BEEF-vdW on rev-vdW-DF2 geometries run on bare (111)-oriented Cu2O surface, ordered monolayer of the carboxylic acid C12H24O3 (R-COOH → RCOO* + H*, R = 11-hydroxyundecyl, H* on a surface anion) (remark: this kind of calculation missed its lab check; a non-stoichiometric surface may be more stable; at one density or more, not every molecule is bonded to the surface; at one density or more, protons moved, so the layer isn't quite the equation's product; at one density or more, includes a rearrangement of the surface) finished: packing density with the lowest energy per molecule (out of 3.23 and 4.84) = 3.23 molecules/nm²
rev-vdW-DF2//r2SCAN+rVV10 run on H/InP(001)-(2×2), reaction P2(g) → P2* (adsorption of a growth species), one H on each dimer, 1.39 nm² cell (remark: not checked against measurements) finished: adsorption energy (negative if bound) = -0.78 eV
PBE0-D3(BJ) run on gaseous Bi(hmds)3, hmds: bis(trimethylsilyl)amido finished: dipole moment = 1.74 D, HOMO energy = -6.33 eV, calculated HOMO-LUMO gap = 5.49 eV, zero-point energy = 1809.3 kJ/mol, standard entropy at 298 K = 1101 J/(mol K), harmonic wavenumber of the strongest infrared band = 871 cm-1
optB88-vdW//rev-vdW-DF2 run on reaction C2H6* → 2 CH3* on Si-terminated hexagonal MoSi2(10-11) (remark: not checked against measurements) finished: reaction energy (each species adsorbed separately) = -0.44 eV
r2SCAN run on wurtzite GaN with Er on 16.7% of the cation sites, stress-free, one quasi-random Ga40Er8N48 cell (remark: not checked against measurements) finished: static permittivity perpendicular to c (at fixed strain) = 10.41, static permittivity along c (at fixed strain) = 12.20
LAK on r2SCAN geometries run on a-In-Ga-O (cation ratio In:Ga = 1:2), Ga atom (bonded to 6 O at 1.88 to 2.32 Å), pristine structure from quench run 2 (remark: such values missed their lab check; a learned potential made the glass) finished: quadrupole coupling C_Q of ⁷¹Ga = 26.6 MHz
r2SCAN with half a core hole run on a-In-Ga-O (cation ratio In:Ga = 3:1), O atom (neighbours Ga at 1.81 Å (which has 5 O), In at 2.08 Å (5 O), In at 2.09 Å (6 O)), pristine structure from quench run 1, 1 eV line broadening, absolute energy scale set by the measured peak of ZnO (remark: such values missed their lab check; a learned potential made the glass) finished: onset of the O K-edge absorption (where the cross-section reaches 0.25 Mb) = 531.79 eV, centroid of the O K-edge absorption (over 528 to 548 eV) = 539.15 eV, peak energy of the O K-edge absorption (1st of 4 peaks) = 535.0 eV, peak energy of the O K-edge absorption (2nd of 4 peaks) = 536.3 eV, peak energy of the O K-edge absorption (3rd of 4 peaks) = 540.2 eV, peak energy of the O K-edge absorption (4th of 4 peaks) = 543.0 eV
r2SCAN+rVV10 run on SiOCH, modeled as methylated amorphous SiO2 with 2.8 Si-CH3 and 1.4 OH per nm², reaction C4H12NSi* + H2 → C4H13NSi + H* at a full inhibitor layer of bis(dimethylamino)dimethylsilane (bound by SiMe2(NMe2)2 + H* → SiC4H12N* + C2H7N; 0.7 per nm²), A = 1.45 nm² per cell (remark: this method missed its lab check on layers' densities and losses; one patch of a glass that a learned potential made; the slab may have a lower form) finished: activation barrier (from the adsorbed state) = 2.55 eV, transition-state energy (relative to the separated reactants) = 2.50 eV, reaction energy (from the separated reactants to the adsorbed products) = 1.07 eV, reaction energy (from the separated reactants to the separated products) = 1.63 eV, desorption energy of the gaseous product = 0.56 eV